{"formula": "ZrBeLi6F12", "sg": "I41/amd", "xc": "HSE06", "theoretical band gap [eV]": 8.74}
{"formula": "AlMgFrF6", "sg": "Imma", "xc": "HSE06", "theoretical band gap [eV]": 9.03}